Simulation summary

DFT-r2SCAN gives InTiS2 (R-3m) a quadrupole coupling size (Ti) of 12.8 MHz, a highest NQR line (Ti) of 2.74 MHz, a field gradient Vzz (S) of 2.30 ×10²¹ V/m², a field gradient's asymmetry (S) of 0.00, a quadrupole coupling size (S) of 3.86 MHz and a highest NQR line (S) of 1.93 MHz.
DFT-r2SCAN predicts that NaLi2Sb3S6 (C2/m, monoclinic) has a quadrupole coupling size (Li) of 0.068 MHz and a highest NQR line (Li) of 0.037 MHz.
r²SCAN+rVV10 predicts that La2CoGaSb (P4/mmm, tetragonal) has a quadrupole coupling size (Co) of 152 MHz, a highest NQR line (Co) of 32.5 MHz, a field gradient Vzz (Ga) of -26.1 ×10²¹ V/m², a field gradient's asymmetry (Ga) of 0.00, a quadrupole coupling size (Ga) of 108 MHz and a highest NQR line (Ga) of 54.0 MHz.
r²SCAN+rVV10 gives AlAsS4 (P-42c, tetragonal) a quadrupole coupling size (As) of 4.35 MHz, a highest NQR line (As) of 2.31 MHz, a field gradient Vzz (S) of 20.6 ×10²¹ V/m², a field gradient's asymmetry (S) of 0.43, a quadrupole coupling size (S) of 34.5 MHz and a highest NQR line (S) of 17.8 MHz.
DFT-r2SCAN predicts that MnAl2Si (P63/mmc) has a quadrupole coupling size (Al) of 2.45 MHz, a highest NQR line (Al) of 0.736 MHz, a field gradient Vzz (Si) of 7.24 ×10²¹ V/m² and a field gradient's asymmetry (Si) of 0.03.
r²SCAN+U predicts that Bi2AlCrO6 (R3, rhombohedral) has a quadrupole coupling size (Cr) of 1.60 MHz and a highest NQR line (Cr) of 0.801 MHz.
r²SCAN+rVV10 predicts that Cs2ScBr5 (I4mm) has a quadrupole coupling size (Sc) of 17.3 MHz and a highest NQR line (Sc) of 3.72 MHz.
r²SCAN+rVV10 predicts that C5H7NO5S (P2_1/c, monoclinic) has a quadrupole coupling size (S) of 15.1 MHz and a highest NQR line (S) of 7.60 MHz.
DFT-r2SCAN gives ordered Mn2NiGe0.5Si0.5 (P-4m2, tetragonal) a quadrupole coupling size (Ge) of 17.5 MHz, a highest NQR line (Ge) of 2.91 MHz, a field gradient Vzz (Si) of 0.67 ×10²¹ V/m² and a field gradient's asymmetry (Si) of 0.00.
DFT-r2SCAN predicts that LaMg2Ag4 (I4/mmm, tetragonal) has a quadrupole coupling size (Mg) of 0.497 MHz, a highest NQR line (Mg) of 0.149 MHz, a field gradient Vzz (Ag) of 5.88 ×10²¹ V/m² and a field gradient's asymmetry (Ag) of 0.29.
r²SCAN+rVV10 predicts that CsBa2SnS4 (Cmcm, orthorhombic) has a quadrupole coupling size (Ba) of 32.0 MHz, a highest NQR line (Ba) of 18.1 MHz, a field gradient Vzz (Sn) of -7.90 ×10²¹ V/m² and a field gradient's asymmetry (Sn) of 0.83.
DFT-r2SCAN predicts that Sc2Zn15In2 (R-3m) has a quadrupole coupling size (In) of 160 MHz and a highest NQR line (In) of 26.7 MHz.
DFT-r2SCAN gives Ca3Sc2Ge3O12 (Ia-3d, cubic) a quadrupole coupling size (Sc) of 4.69 MHz, a highest NQR line (Sc) of 1.00 MHz, a field gradient Vzz (Ge) of -4.45 ×10²¹ V/m², a field gradient's asymmetry (Ge) of 0.00, a quadrupole coupling size (Ge) of 21.1 MHz and a highest NQR line (Ge) of 3.51 MHz.
DFT-r2SCAN predicts that MgTiCu4In2 (P4/mmm, tetragonal) has a quadrupole coupling size (Ti) of 6.30 MHz, a highest NQR line (Ti) of 1.35 MHz, a field gradient Vzz (Cu) of -1.03 ×10²¹ V/m², a field gradient's asymmetry (Cu) of 0.25, a quadrupole coupling size (Cu) of 5.47 MHz and a highest NQR line (Cu) of 2.76 MHz.
r²SCAN+rVV10 predicts that C17H15BrO3S (P-1, triclinic) has a quadrupole coupling size (Br) of 543 MHz and a highest NQR line (Br) of 272 MHz.
r²SCAN+U gives K4CoO4 (P4_2/nmc, tetragonal) a quadrupole coupling size (Co) of 0.971 MHz, a highest NQR line (Co) of 0.208 MHz, a field gradient Vzz (O) of 4.05 ×10²¹ V/m², a field gradient's asymmetry (O) of 0.22, a quadrupole coupling size (O) of 2.51 MHz and a highest NQR line (O) of 0.745 MHz.
r²SCAN+U gives Ba2CoRuO6 (I4/mmm, tetragonal) a quadrupole coupling size (Co) of 80.0 MHz, a highest NQR line (Co) of 16.0 MHz, a field gradient Vzz (Ru) of -7.16 ×10²¹ V/m², a field gradient's asymmetry (Ru) of 0.08, a quadrupole coupling size (Ru) of 79.6 MHz and a highest NQR line (Ru) of 23.9 MHz.
DFT-r2SCAN gives MgPd8Zn2 (C2/m, monoclinic) a quadrupole coupling size (Zn) of 4.87 MHz and a highest NQR line (Zn) of 1.46 MHz.
DFT-r2SCAN predicts that LaZnAlGe2 (P3m1) has a quadrupole coupling size (Zn) of 7.29 MHz, a highest NQR line (Zn) of 2.19 MHz, a field gradient Vzz (Al) of -0.74 ×10²¹ V/m², a field gradient's asymmetry (Al) of 0.00, a quadrupole coupling size (Al) of 2.61 MHz and a highest NQR line (Al) of 0.782 MHz.
DFT-r2SCAN predicts that SrMgAl (Imm2, orthorhombic) has a quadrupole coupling size (Al) of 3.43 MHz and a highest NQR line (Al) of 1.00 MHz.
DFT-r2SCAN predicts that LaSc2Au4Zn (R-3m) has a quadrupole coupling size (Sc) of 26.3 MHz, a highest NQR line (Sc) of 5.64 MHz, a field gradient Vzz (Zn) of -1.39 ×10²¹ V/m², a field gradient's asymmetry (Zn) of 0.00, a quadrupole coupling size (Zn) of 4.10 MHz and a highest NQR line (Zn) of 1.23 MHz.
DFT-r2SCAN gives Ta2Ni3Ge (P6_3/mmc, hexagonal) a quadrupole coupling size (Ni) of 2.36 MHz, a highest NQR line (Ni) of 1.27 MHz, a field gradient Vzz (Ge) of -1.95 ×10²¹ V/m², a field gradient's asymmetry (Ge) of 0.00, a quadrupole coupling size (Ge) of 9.24 MHz and a highest NQR line (Ge) of 1.54 MHz.
DFT-r2SCAN predicts that TiMoIr6 (P4/mmm, tetragonal) has a quadrupole coupling size (Mo) of 0.373 MHz and a highest NQR line (Mo) of 0.112 MHz.
DFT-r2SCAN predicts that TiVAl6 (P4/mmm) has a quadrupole coupling size (V) of 5.41 MHz and a highest NQR line (V) of 1.16 MHz.